Computed values

Calculations on ZrZnGe (#139) with r²SCAN yield a formation energy of -0.60 eV per atom.

Calculations on B2 NpTe with r²SCAN+rVV10 yield an average QTAIM atomic volume of Np of 24.3 Å³ and an average QTAIM atomic volume of Te of 31.7 Å³.

Calculations on In2PaVO8 (#65) with r²SCAN yield a hole effective mass along the c axis of 1.8 m₀, a mh* along a of 1.9 m₀ and an effective mass of holes in the b direction of 4.2 m₀.

With r²SCAN, we obtain for Y6InP2Se3 (C2/m) a mean atoms-in-molecules (AIM) charge on Y of 1.75 e, a mean atoms-in-molecules (AIM) charge on In of -1.87 e, a mean atoms-in-molecules (AIM) charge on P of -2.03 e and a mean atoms-in-molecules (AIM) charge on Se of -1.52 e.

Calculations on C20H24N2O6 (#2) with r²SCAN+rVV10 yield a hull distance of 270 meV atom⁻¹, a cohesive energy (E_coh) of 4.75 eV per atom and a mass per unit volume of 1.42 g/cm^3.

With r²SCAN, we obtain for Bi2ScAlO6 (#14) a number of 6s electrons per bismuth atom in filled states of 1.8, a mean energy of the filled bismuth 6s states measured from the valence band edge of -8.52 eV, a number of 6p electrons per bismuth atom in filled states of 1.3, a mean energy of the filled bismuth 6p states measured from the valence band edge of -4.10 eV, a number of 3d electrons per scandium atom in filled states of 1.2 and a mean energy of the filled scandium 3d states measured from the valence band edge of -3.53 eV.

With r²SCAN, we obtain for Co2Zn11 (I-43m) a formation energy of -0.07 eV per atom.

Calculations on Mn2PdS4 (Fd-3m) with r²SCAN yield a number of 3d electrons per manganese atom in filled states of 5.3, a normalized first moment of the occupied Mn 3d projected density of states about EF of -3.79 eV, a number of 4d electrons per palladium atom in filled states of 9.0, a normalized first moment of the occupied Pd 4d projected density of states about EF of -2.92 eV, a number of 3p electrons per sulfur atom in filled states of 4.6 and a normalized first moment of the occupied S 3p projected density of states about EF of -4.16 eV.

Calculations on cotunnite-type SnCl2 with r²SCAN+rVV10 shifted to the HSE06 gap yield a direct optical absorption onset E_onset at 1 μm⁻¹ of 4.17 eV, a theoretical excess of the optical onset over the energy gap of 0.26 eV, a direct optical absorption onset E_onset at 10 μm⁻¹ of 4.40 eV, a direct optical absorption coefficient α at λ = 589 nm of 0.00 per μm and a η_max of an ideal 0.5 μm thick solar cell (direct transitions only) of 0.0 %.

With r²SCAN shifted to the HSE06 gap, we obtain for Lu2(CN2)3 (R-3c) a refractive index at 589 nm (E ⊥ c) of 1.74 and a nc(589 nm) of 2.38.

Calculations on La2MgRh4Ga3 (#115) with r²SCAN yield a 400–700 nm absorption cross section per volume of a sphere in water in the small-particle limit of 15 μm²/μm³ and a 700–1350 nm absorption cross section per volume of a sphere in water in the small-particle limit of 5.2 μm²/μm³.

Calculations on Y2Co3Si5 (C2/c) with r²SCAN yield a B0 of 148 GPa.

With r²SCAN+rVV10, we obtain for PdSCl2 (#2) a VB1–VB2 splitting of 0.06 eV.

Calculations on Sr3In8 (#71) with r²SCAN yield an interband imaginary permittivity ε″ at 0.5 eV of 36, an interband imaginary permittivity ε″ at 0.75 eV of 27, an interband imaginary permittivity ε″ at 1 eV of 20, an interband imaginary permittivity ε″ at 1.25 eV of 19, an interband imaginary permittivity ε″ at 1.5 eV of 28 and an interband imaginary permittivity ε″ at 2 eV of 22.

With r²SCAN+rVV10 shifted to the HSE06 gap, we obtain for BaUNpS6 (#163) a refractive index extrapolated to infinite wavelength of 2.48, an electronic dielectric constant of 6.14, a 589 nm refractive index of 2.87, a birefringence Δn at long wavelengths of 0.261, a Δn(589 nm) of 0.516 and a direct optical absorption onset E_onset at 1 μm⁻¹ of 2.27 eV.

Calculations on CaGe (#63) with r²SCAN yield a number of 4s electrons per germanium atom in filled states of 1.6, a normalized first moment of the occupied Ge 4s projected density of states about EF of -8.52 eV, a number of 4p electrons per germanium atom in filled states of 3.6 and a normalized first moment of the occupied Ge 4p projected density of states about EF of -2.47 eV.

Calculations on La2Rh4SnSb3 (#115) with r²SCAN yield a density of states at the Fermi level with spin-orbit coupling of 0.53 per eV per atom.

Calculations on Ca2AuP (#11) with r²SCAN yield an elastic stiffness constant C11 of 98.7 GPa, an elastic stiffness constant C12 of 38.7 GPa, an elastic stiffness constant C13 of 31.0 GPa, an elastic stiffness constant C22 of 89.5 GPa, an elastic stiffness constant C23 of 45.3 GPa and an elastic stiffness constant C33 of 96.8 GPa.

With r²SCAN+U, we obtain for Rb2Cu2NiF6 (#12) a net spin moment of 0.00 Bohr magnetons per atom.

Calculations on CdCoF6 (#148) with r²SCAN+U yield a hull distance of 0.0 meV atom⁻¹ and a mass per unit volume of 4.74 g/cm^3.

Calculations on CaPt4Bi (#216) with r²SCAN yield an interband imaginary permittivity ε″ at 3 eV of 15 and an interband imaginary permittivity ε″ at 5 eV of 8.2.

With r²SCAN, we obtain for Sr2Pt3Sn4Ge (P-4m2) a density of states at the Fermi level with spin-orbit coupling of 0.38 per eV per atom.

Calculations on NaAg2SbCl8 (#2) with r²SCAN with spin–orbit coupling yield a r2SCAN-calculated gap including spin-orbit effects of 0.82 eV.

Calculations on MgMoIr2 (#123) with r²SCAN yield a nearest-neighbour Mo–Ir distance of 2.69 Å and a nearest-neighbour Mg–Ir distance of 2.75 Å.